Within r2SCAN+rVV10, the reaction RuO2(OH)(μ-O)* + H2 → (RuO2(OH)(μ-O)·H2)* (with its H-H bond parted) on methylated amorphous SiO2 (a model of SiOCH), with 2.8 Si-CH3 and 1.4 OH per nm², carrying the product of C-H* + RuO4 → C-(RuO4·H)* (1.45 nm² cell) (remark: not checked against measurements; a higher saddle may lie on the way; a spin crossing wasn't calculated; one patch of a glass that a learned potential made; the path was followed in a higher electronic state; the slab may have a lower form) is found to have an activation barrier from the adsorbed state of 1.30 eV and an apparent barrier (transition state vs. separated reactants) of 1.22 eV.

The reaction SiCl4 → SiCl3* + Cl* (opening one of the surface's Si-Si bonds) on Si(100)-(2×1) with two H per dimer, one on each dimer atom (1.18 nm² surface unit cell) was studied in rev-vdW-DF2//r2SCAN+rVV10 (remark: r2SCAN+rVV10 missed its lab check on barriers; other bonds change too), where its activation barrier from the adsorbed state equals 1.93 eV and its apparent barrier (transition state vs. separated reactants) equals 1.63 eV.